Ta$_{4}$FeRh (P4/mcc, No. 124)
functional: r²SCAN+SOC
m$_{L}$(Ta) with spins along the c direction: -0.019 μ_B
m$_{L}$(Rh) with spins along the c direction: 0.006 μ_B

MgMnSb$_{2}$S$_{4}$Br$_{2}$ (C2/m, No. 12)
functional: r²SCAN+SOC
μ$_{orb}$ of Mn (spins ∥ [−0.15 0 1]): 0.005 μ_B
μ$_{orb}$ of Mn (spins ∥ b): 0.005 μ_B

La6FeAs2 (P-62m)
functional: r²SCAN+SOC
m$_{orb}$(Fe) for M ∥ a: 0.038 μ_B

V$_{11}$Fe (Immm, No. 71)
functional: r²SCAN+SOC
μ$_{orb}$ of Fe (spins ∥ b): 0.030 μ_B
m$_{L}$(Fe) with spins along the c direction: 0.031 μ_B

Ni$_{3}$RhPt$_{12}$ (P4/mmm, No. 123)
functional: r²SCAN+SOC
m$_{L}$(Rh) with spins along the c direction: 0.018 μ_B
m$_{orb}$(Rh) for M ∥ a: 0.022 μ_B

Co$_{2}$FeGa (P4/mmm, No. 123)
functional: r²SCAN+SOC
m$_{L}$(Fe) with spins along the c direction: 0.048 μ_B
m$_{orb}$(Fe) for M ∥ a: 0.045 μ_B

FePt$_{4}$ (I4/m, No. 87)
functional: r²SCAN+SOC
m$_{L}$(Fe) with spins along the c direction: 0.067 μ_B
m$_{L}$(Pt) with spins along the c direction: 0.080 μ_B
m$_{orb}$(Fe) for M ∥ a: 0.068 μ_B
m$_{orb}$(Pt) for M ∥ a: 0.079 μ_B

MnFeGe (Pnma, No. 62)
functional: r²SCAN+SOC
μ$_{orb}$ of Mn (spins ∥ b): 0.025 μ_B
μ$_{orb}$ of Fe (spins ∥ b): 0.058 μ_B
m$_{L}$(Mn) with spins along the c direction: 0.019 μ_B
m$_{L}$(Fe) with spins along the c direction: 0.052 μ_B